Computed values

| Formula | Symmetry | System | Functional | Remark | Result |
|---|---|---|---|---|---|
| molybdenum (Mo) | Im-3m, cubic | suspended (111)-oriented film, 1.18 nm in thickness,, 13 layers of atoms, upper face decorated with ordered chlorine adatoms (5.8 nm⁻²), J ∥ [10-1], T = 300 K, decomposed by projected weight in spheres around the atoms | DFT (r2SCAN) | - | ballistic conductance projected onto layer 6 from the top, normalized to the total 6.3 %; ballistic conductance projected onto layer 7 from the top, normalized to the total 7.5 %; ballistic conductance projected onto layer 8 from the top, normalized to the total 6.8 %; ballistic conductance projected onto layer 9 from the top, normalized to the total 6.4 %; ballistic conductance projected onto layer 10 from the top, normalized to the total 7.8 %; ballistic conductance projected onto layer 11 from the top, normalized to the total 10.4 % |
| Ge(111), with one H on each top Ge atom | - | band of the Ge-H stretch of GeH bonded to three Ge (the lower in wavenumber of 2 such; 2 modes per cell) at the reacting site after the step Ge-H* + SiMe3(NMe2) → Ge-SiMe3* + HNMe2, 1.2 nm² cell | r2SCAN+rVV10 | not checked against measurements; the product may have lower forms | I_IR per cell (E ⊥ surface) 43 km/mol |
| rhombohedral perovskite lanthanum aluminum oxide | - | Cr interstitial, at the global minimum of its migration energy profile | DFT (r2SCAN) | rough, as the host's stress is far from linear; a rival form or path lies close; not checked against measurements | relaxation volume in charge state +2 with the Fermi level at the valence band maximum 18.0 Å3; relaxation volume of the defect with charge +2, electron chemical potential at the CBM 16.1 Å3 |
| 3C-SiC | F-43m | Cu on C's site, neutral, 3 unpaired electrons, 1e20 defects/cm³ | HSE06 (partly with r2SCAN force constants) + T-matrix and Boltzmann transport | the same calculation in r2SCAN missed its lab check; leaves out scattering by the defect's spin or reorientation; from a small supercell, whose images affect the defect strongly | mean phonon-defect scattering rate at 2 THz (force-constant perturbation only) 0.23 ns⁻¹; mean phonon-defect scattering rate at 3 THz (force-constant perturbation only) 1.4 ns⁻¹; mean phonon-defect scattering rate at 4 THz (force-constant perturbation only) 7.2 ns⁻¹; mean phonon-defect scattering rate at 6 THz (force-constant perturbation only) 300 ns⁻¹; mean phonon-defect scattering rate at 8 THz (force-constant perturbation only) 120 ns⁻¹; mean phonon-defect scattering rate at 12 THz (force-constant perturbation only) 110 ns⁻¹ |